DFT results

Formula & Symmetry & Method & Result \\
\hline
GaRu$_4$Y$_5$ & P4/mmm, no. 123 & DFT (r2SCAN) & electrons per atom (filled shells, Y 4d) 2.0; band centre from the Fermi level (filled shells, Y 4d) -1.81 eV; electrons per atom (filled shells, Ru 4d) 7.5; band centre from the Fermi level (filled shells, Ru 4d) -1.47 eV; electrons per atom (filled shells, Ga 4s) 1.2; band centre from the Fermi level (filled shells, Ga 4s) -6.23 eV \\
Ge$_3$La & R$\bar{3}$m, no. 166 & DFT (r2SCAN) & electrons per atom (filled shells, Ge 4p) 2.5; band centre from the Fermi level (filled shells, Ge 4p) -3.24 eV \\
In$_3$TaZr$_4$ & I4/mmm, no. 139 & DFT (r2SCAN) & electrons per atom (filled shells, Zr 4d) 3.1; band centre from the Fermi level (filled shells, Zr 4d) -1.62 eV; electrons per atom (filled shells, Ta 5d) 4.1; band centre from the Fermi level (filled shells, Ta 5d) -1.17 eV; electrons per atom (filled shells, In 5s) 1.1; band centre from the Fermi level (filled shells, In 5s) -6.18 eV \\
BaCaPBr & R3m & r2SCAN+rVV10 & electrons per atom (filled shells, Ba 5p) 6.0; band centre from the valence band top (filled shells, Ba 5p) -12.67 eV; electrons per atom (filled shells, P 3p) 5.0; band centre from the valence band top (filled shells, P 3p) -0.47 eV; electrons per atom (filled shells, Br 4p) 5.8; band centre from the valence band top (filled shells, Br 4p) -4.13 eV \\
GaIr$_3$Sc$_4$ & P4/mmm, no. 123 & DFT (r2SCAN) & electrons per atom (filled shells, Ga 4p) 2.6; band centre from the Fermi level (filled shells, Ga 4p) -2.81 eV \\
C$_6$H$_5$O$_2$N & P$\bar{1}$, no. 2 & r2SCAN+rVV10 & electrons per atom (filled shells, N 2p) 3.6; band centre from the valence band top (filled shells, N 2p) -3.86 eV \\
AlRu$_2$Sn & P4/mmm, no. 123 & DFT (r2SCAN) & electrons per atom (filled shells, Sn 5p) 2.5; band centre from the Fermi level (filled shells, Sn 5p) -4.38 eV \\
As$_2$CSc$_6$ & P2$_1$/c, no. 14 & DFT (r2SCAN) & electrons per atom (filled shells, Sc 3d) 1.9; band centre from the Fermi level (filled shells, Sc 3d) -1.86 eV; electrons per atom (filled shells, C 2p) 3.5; band centre from the Fermi level (filled shells, C 2p) -2.73 eV; electrons per atom (filled shells, As 4s) 1.6; band centre from the Fermi level (filled shells, As 4s) -11.70 eV \\
BeHg$_3$Te$_4$ & P$\bar{4}$3m, no. 215 & r2SCAN+rVV10 & electrons per atom (filled shells, Hg 5d) 10; band centre from the valence band top (filled shells, Hg 5d) -6.94 eV; electrons per atom (filled shells, Te 5s) 1.8; band centre from the valence band top (filled shells, Te 5s) -11.26 eV; electrons per atom (filled shells, Te 5p) 4.7; band centre from the valence band top (filled shells, Te 5p) -2.48 eV \\
BaBiO$_6$Sb & P$\bar{3}$1c, no. 163 & DFT (r2SCAN) & electrons per atom (filled shells, Sb 5s) 0.7; band centre from the valence band top (filled shells, Sb 5s) -7.01 eV; electrons per atom (filled shells, Sb 5p) 1.0; band centre from the valence band top (filled shells, Sb 5p) -3.68 eV; electrons per atom (filled shells, O 2p) 5.0; band centre from the valence band top (filled shells, O 2p) -1.56 eV \\
TlIn5S8 & Cm & DFT (r2SCAN) & electrons per atom (filled shells, S 3p) 4.6; band centre from the valence band top (filled shells, S 3p) -1.95 eV \\
Cu$_5$NiPt$_2$ & Pbam, no. 55 & DFT (r2SCAN) & electrons per atom (filled shells, Ni 3d) 8.8; band centre from the Fermi level (filled shells, Ni 3d) -1.56 eV; electrons per atom (filled shells, Pt 5d) 9.2; band centre from the Fermi level (filled shells, Pt 5d) -3.28 eV; electrons per atom (filled shells, Cu 3d) 9.8; band centre from the Fermi level (filled shells, Cu 3d) -2.60 eV \\